Calculated properties

r2SCAN run on magnesia, boron–scandium defect pair (B(Mg)–Sc(Mg)), charge +2, Cs symmetry, local vibrational mode: the 3rd highest of 4, mostly of atoms other than the defect's B finished: share of the mode's kinetic energy (on an O 1.41 Å from the defect's B, the highest in share of 3 such) = 0.32, share of the mode's kinetic energy (on an O 1.41 Å from the defect's B, the 2nd highest in share of 3 such) = 0.31, share of the mode's kinetic energy (on an O 1.41 Å from the defect's B, the 3rd highest in share of 3 such) = 0.31, share of the mode's kinetic energy (on the defect's B) = 0.04
r2SCAN run on gallium(III) nitride, lithium–silicon defect pair (Li(Ga)–Si(Ga)), charge 0, Cs symmetry, local vibrational mode: the 4th highest of 11, mainly a stretch of N-Si (remark: may lie within the host's longitudinal optical band) finished: share of the mode's kinetic energy (on an N 1.79 Å from the defect's Si, the highest in share of 3 such) = 0.37, share of the mode's kinetic energy (on the defect's Si) = 0.18, share of the mode's kinetic energy (on an N 1.97 Å from the defect's Li, the higher in share of 2 such) = 0.06, share of the mode's kinetic energy (on an N 1.97 Å from the defect's Li, the lower in share of 2 such) = 0.04, share of the mode's kinetic energy (on an N 1.79 Å from the defect's Si, the 2nd highest in share of 3 such) = 0.04, share of the mode's kinetic energy (on an N 1.79 Å from the defect's Si, the 3rd highest in share of 3 such) = 0.02
r2SCAN run on indium(III) phosphide, phosphorus–phosphorus defect pair (P(In)–P(In)), charge +2, Cs symmetry, local vibrational mode: the 8th highest of 12 found about its light atoms, in a phonon gap (remark: the defect has a further local mode, which wasn't calculated; further local modes may be missing; may depend on the cell's size and k-points) finished: share of the mode's kinetic energy (on a P 2.28 Å from the defect's P, the lower in share of 2 such) = 0.05, share of the mode's kinetic energy (on a P 2.29 Å from the defect's P, the higher in share of 2 such) = 0.03, share of the mode's kinetic energy (on a P 2.29 Å from the defect's P, the lower in share of 2 such) = 0.03
r2SCAN run on zinc(II) oxide, aluminum–magnesium defect pair (Al(Zn)–Mg(Zn)), charge +1, Cs symmetry, local vibrational mode: the 9th highest of 9, in a phonon gap finished: share of the mode's kinetic energy (on the defect's Mg) = 0.04, angle of the motion from the c axis (for the defect's Al) = 55 degrees
r2SCAN run on hexagonal lanthanum(III) oxide in P-3m1, hydrogen–oxygen defect pair (Hᵢ–Oᵢ), charge -1, at a 6-fold site of O, C2h symmetry, local vibrational mode: the 3rd highest of 5 (remark: the structure may be metastable in r2SCAN) finished: share of the mode's kinetic energy (on the defect's H) = 0.93, angle of the motion from the c axis (for the defect's H) = 60 degrees
r2SCAN run on aluminum arsenide, oxygen substitutional on arsenic, charge +1, C3v symmetry, local vibrational mode: the 5th highest of 5, 2-fold degenerate, in a phonon gap (remark: the structure may be metastable in r2SCAN) finished: share of the mode's kinetic energy (on an Al 1.94 Å from the defect's O, the highest in share of 3 such) = 0.15, share of the mode's kinetic energy (on an Al 1.94 Å from the defect's O, the 2nd highest in share of 3 such) = 0.15, share of the mode's kinetic energy (on an Al 1.94 Å from the defect's O, the 3rd highest in share of 3 such) = 0.15, share of the mode's kinetic energy (on the defect's O) = 0.12, share of the mode's kinetic energy (on a nearby As, the highest in share of 3 such) = 0.05, share of the mode's kinetic energy (on a nearby As, the 2nd highest in share of 3 such) = 0.05
r2SCAN run on ZnTe in F-43m, P on Te's site next to interstitial H, charge 0, C3v symmetry, local vibrational mode: the 7th highest of 7 found about its light atoms, mostly of atoms other than the defect's H and P, in a phonon gap (remark: the defect has a further local mode, which wasn't calculated) finished: share of the mode's kinetic energy (on a nearby Te, the 4th highest in share of 4 such) = 0.03
r2SCAN run on 4H-SiC in P63mc, P on Si's site next to Sc on Si's site, 4H polytype, charge +1, C1 symmetry, local vibrational mode: the only one, mostly of atoms other than the defect's P, in a phonon gap finished: share of the mode's kinetic energy (on a C 1.75 Å from the defect's P) = 0.60, share of the mode's kinetic energy (on a nearby C, the higher in share of 2 such) = 0.07, share of the mode's kinetic energy (on a nearby Sc) = 0.05, share of the mode's kinetic energy (on a C 1.81 Å from the defect's P) = 0.03, share of the mode's kinetic energy (on a C 1.83 Å from the defect's P) = 0.02, share of the mode's kinetic energy (on a nearby C, the lower in share of 2 such) = 0.02
r2SCAN run on germanium, sulfur–sulfur defect pair (S(Ge)–S(Ge)), at the measured lattice, charge +2, D3d symmetry, local vibrational mode: the highest of 2, shared by the defect's S and S, 2-fold degenerate finished: share of the mode's kinetic energy (on a Ge 2.38 Å from the defect's S, the 5th highest in share of 6 such) = 0.04, share of the mode's kinetic energy (on a Ge 2.38 Å from the defect's S, the 6th highest in share of 6 such) = 0.03
r2SCAN run on gallium(III) arsenide, gallium–lithium defect pair (Ga(As)–Liᵢ), charge 0, Cs but nearly C3v symmetry, local vibrational mode: the 2nd highest of 4 finished: share of the mode's kinetic energy (on the defect's Li) = 0.85, share of the mode's kinetic energy (on an As 2.54 Å from the defect's Li, the higher in share of 2 such) = 0.06, share of the mode's kinetic energy (on an As 2.54 Å from the defect's Li, the lower in share of 2 such) = 0.03, angle of the motion from a ⟨110⟩ direction (for the defect's Li) = 23 degrees
r2SCAN run on beta-gallia in C2/m, calcium–silicon defect pair (Ca(Ga)–Si(Ga)), charge 0, at a 6-fold site of Ga and a 4-fold site of Ga, C1 symmetry, local vibrational mode: the 4th highest of 4, mostly of atoms other than the defect's Si (remark: may lie within the host's longitudinal optical band) finished: share of the mode's kinetic energy (on an O 1.66 Å from the defect's Si, the higher in share of 2 such) = 0.40, share of the mode's kinetic energy (on an O 1.65 Å from the defect's Si) = 0.22, share of the mode's kinetic energy (on an O 1.66 Å from the defect's Si, the lower in share of 2 such) = 0.15, share of the mode's kinetic energy (on the defect's Si) = 0.07, share of the mode's kinetic energy (on an O 1.61 Å from the defect's Si) = 0.04
r2SCAN run on aluminum nitride, boron–gallium defect pair (B(Al)–Ga(Al)), charge 0, Cs symmetry, local vibrational mode: the only one, mainly a stretch of N-B, in a phonon gap finished: share of the mode's kinetic energy (on the defect's B) = 0.18, share of the mode's kinetic energy (on an N 1.66 Å from the defect's B) = 0.15, share of the mode's kinetic energy (on an N 1.67 Å from the defect's B) = 0.13, share of the mode's kinetic energy (on an N 1.69 Å from the defect's B) = 0.02